First-principles data

## stannite Cu$_2$HgSiTe$_4$
PBEsol results
unit-cell parameter a: 6.113 Å
lattice constant c: 11.77 Å
density: 6.537 g/cm^3
avg. NN distance r$_{NN}$: 2.585 Å
smallest interatomic separation: 2.548 Å
experiment: a = 6.092, c = 11.831 Å (stannite, 300 K), density = 6.551 g/cm³ (stannite, 300 K, X-ray)

## Br$_4$I$_2$K$_2$Ti (space group C2/m)
HSE06 results
unit-cell parameter a: 13.32 Å
lattice parameter b: 7.551 Å
lattice constant c: 7.798 Å
density: 3.533 g/cm^3
avg. NN distance r$_{NN}$: 2.769 Å
lattice parameter β (conventional cell): 123.0 °

## yttrium ruthenium oxide Y$_3$RuO$_7$ (space group C222$_1$), Rh$_{Ru}$ defect, 1 in 4
r2SCAN results
remark: not the ground state
unit-cell parameter a: 7.422 Å
lattice parameter b: 10.41 Å
lattice constant c: 7.352 Å
average distance from the dopant site to its 6 nearest neighbors: 1.960 Å
ΔV$_{atom}$/V$_{atom}$: -0.009 %

## Ge$_5$La$_8$Sb (space group I$\bar{4}$)
r2SCAN results
unit-cell parameter a: 9.473 Å
lattice constant c: 9.412 Å

## CsCl-type ScZn, Al$_{Zn}$ defect, 1 in 16
r2SCAN results
unit-cell parameter a: 3.335 Å
average distance from the dopant site to its 8 nearest neighbors: 2.926 Å
ΔV$_{atom}$/V$_{atom}$: 0.322 %

## Sr2SnO4 (space group P42/ncm), Ge substituting for O (site 1 of 3), 1 in 16
r2SCAN results
unit-cell parameter a: 6.003 Å
lattice constant c: 12.42 Å
average distance from the dopant site to its 2 nearest neighbors: 2.576 Å
ΔV$_{atom}$/V$_{atom}$: 7.301 %

## O$_2$Si (space group Ama2), N$_{O}$ defect (site 3 of 3), 1 in 24
HSE06 results
unit-cell parameter a: 8.374 Å
lattice parameter b: 8.861 Å
lattice constant c: 5.054 Å
average distance from the dopant site to its 2 nearest neighbors: 1.703 Å
ΔV$_{atom}$/V$_{atom}$: 0.639 %

## Al$_3$Ga$_2$N$_3$P$_2$ (space group R3m), In$_{Al}$ defect (next to 1 N), 1 in 12
r2SCAN results
unit-cell parameter a: 3.409 Å
lattice constant c: 42.95 Å
d$_{avg}$ (doped site to nearest atom): 2.164 Å
ΔV$_{atom}$/V$_{atom}$: 1.388 %

## rubidium actinium yttrium selenide Rb$_2$AcYSe$_4$ (space group P2/m), Cl$_{Se}$ defect (next to 2 Ac, 3 Rb and 1 Y), 1 in 16
r2SCAN results
unit-cell parameter a: 7.641 Å
lattice parameter b: 4.387 Å
lattice constant c: 8.368 Å
average distance from the dopant site to its 6 nearest neighbors: 3.299 Å
ΔV$_{atom}$/V$_{atom}$: -0.959 %

## Sn3Ge4 (space group Cm)
r2SCAN results
unit-cell parameter a: 7.432 Å
lattice parameter b: 4.291 Å
lattice constant c: 24.73 Å

## manganese iron gallium carbide Mn$_2$FeGaC (space group P2/m), B$_{C}$ defect, 1 in 6
r2SCAN results
unit-cell parameter a: 3.749 Å
lattice parameter b: 4.019 Å
lattice constant c: 4.018 Å
average distance from the dopant site to its 6 nearest neighbors: 1.996 Å
ΔV$_{atom}$/V$_{atom}$: 0.736 %

## Sc3ZnN2 (space group P63/mmc)
r2SCAN results
unit-cell parameter a: 3.193 Å
lattice constant c: 19.44 Å

## beta-FeSi$_2$, Cu$_{Si}$ defect (site 1 of 2), 1 in 16
r2SCAN results
unit-cell parameter a: 9.830 Å
lattice parameter b: 7.733 Å
lattice constant c: 7.806 Å
average distance from the dopant site to its 9 nearest neighbors: 2.449 Å
ΔV$_{atom}$/V$_{atom}$: 1.186 %

## intermetallic Hf$_2$RhAl$_3$ (space group R$\bar{3}$m), Fe$_{Rh}$ defect, 1 in 4
r2SCAN results
unit-cell parameter a: 5.241 Å
lattice constant c: 12.57 Å
average distance from the dopant site to its 6 nearest neighbors: 2.587 Å
ΔV$_{atom}$/V$_{atom}$: -0.222 %

## Ba$_2$Se$_4$Si (space group Ama2), B$_{Si}$ defect, 1 in 4
r2SCAN results
unit-cell parameter a: 10.57 Å
lattice parameter b: 11.04 Å
lattice constant c: 7.649 Å
average distance from the dopant site to its 4 nearest neighbors: 2.090 Å
ΔV$_{atom}$/V$_{atom}$: -1.325 %

## intermetallic Y$_3$Sc$_2$ (space group R$\bar{3}$m)
r2SCAN results
unit-cell parameter a: 3.496 Å
lattice constant c: 42.17 Å

## intermetallic Mg$_4$AuSn (space group R$\bar{3}$m), Ga$_{Mg}$ defect (10-fold site), 1 in 16
r2SCAN results
unit-cell parameter a: 4.644 Å
lattice constant c: 22.65 Å
average distance from the dopant site to its 10 nearest neighbors: 3.027 Å
ΔV$_{atom}$/V$_{atom}$: -1.104 %

## intermetallic YNi$_3$Al$_2$ (space group Cmmm)
r2SCAN results
unit-cell parameter a: 5.147 Å
lattice parameter b: 8.520 Å
lattice constant c: 4.023 Å
density: 6.005 g/cm^3
avg. NN distance r$_{NN}$: 2.535 Å
mean interatomic distance between aluminum and its 8 nearest neighbouring atoms: 2.508 Å

## TiNi3Si8 (space group C2/m)
r2SCAN results
unit-cell parameter a: 6.445 Å
lattice parameter b: 3.727 Å
lattice constant c: 13.97 Å

## rubidium chloride RbCl$_2$ (space group I4/mmm), S$_{Cl}$ defect (6-fold site), 1 in 20
r2SCAN results
unit-cell parameter a: 4.526 Å
lattice constant c: 20.79 Å
d$_{avg}$ (doped site to nearest atom): 2.089 Å
ΔV$_{atom}$/V$_{atom}$: 0.556 %

## ZrTiAg, (100) film, about 9 Å thick
PBEsol results
unit-cell parameter a: 3.090 Å
lattice parameter b: 11.66 Å
avg. NN distance r$_{NN}$: 2.797 Å
thickness excluding van der Waals radii: 7.954 Å

## ordered Ba$_{2.5}$Ca$_{0.5}$Mg$_2$ (space group P4/mmm)
r2SCAN results
unit-cell parameter a: 4.396 Å
lattice constant c: 23.05 Å
density: 3.071 g/cm^3
avg. NN distance r$_{NN}$: 3.822 Å
smallest interatomic separation: 3.757 Å

## potassium iridium sulfide KIrS$_2$ (space group R3m)
r2SCAN results
unit-cell parameter a: 3.693 Å
lattice constant c: 20.50 Å

## hafnium platinum selenide Hf$_6$PtSe$_2$ (space group P31m), I$_{Se}$ defect, 1 in 12
r2SCAN results
unit-cell parameter a: 7.485 Å
lattice constant c: 3.639 Å
average distance from the dopant site to its 9 nearest neighbors: 2.976 Å
ΔV$_{atom}$/V$_{atom}$: 0.802 %